DFT results

orthorhombic SrTeO4 (space group Pbcn)
functional: DFT (r2SCAN)
electron band mass: 0.57 m_0

anti-K2NiF4-type Ca4P2O
functional: DFT (r2SCAN)
electron band mass: 0.34 m_0

monoclinic C8H3NOS2 (space group P21/c)
functional: r2SCAN+rVV10
electron band mass: 5.40 m_0

trigonal Ba3As2 (space group P-3m1)
functional: r2SCAN+rVV10
electron band mass: 0.41 m_0

monoclinic RuPrBa2O6 (space group C2/m)
functional: DFT (r2SCAN)
electron band mass: 0.91 m_0

orthorhombic BiSr4SbO (space group Cmcm)
functional: r2SCAN+rVV10
electron band mass: 0.26 m_0

monoclinic Ca5Si2O11C (space group P21/c)
functional: DFT (r2SCAN)
electron band mass: 0.72 m_0

trigonal VTiCl6 (space group P-31m)
functional: r2SCAN+U+rVV10
electron band mass: 1.90 m_0

monoclinic Pb3CsBr7 (space group C2/m)
functional: r2SCAN+rVV10
electron band mass: 0.42 m_0

monoclinic Ba3S4I2 (space group C2/c)
functional: r2SCAN+rVV10
electron band mass: 1.30 m_0

cubic TaRhBa2O6 (space group Fm-3m)
functional: DFT (r2SCAN)
electron band mass: 0.49 m_0

monoclinic C7H7NO6Zn (space group C2/c)
functional: r2SCAN+rVV10
electron band mass: 3.80 m_0

tetragonal CuCs2I2Cl4 (space group I4/mmm)
functional: r2SCAN+rVV10
electron band mass: 1.00 m_0

C38H38O4 (space group P-1)
functional: r2SCAN+rVV10
electron band mass: 1.60 m_0

Rb2KBi (space group P63/mmc)
functional: r2SCAN+rVV10
electron band mass: 0.12 m_0

monoclinic HgAg4Ge2S7 (space group Cc)
functional: DFT (r2SCAN)
electron band mass: 0.18 m_0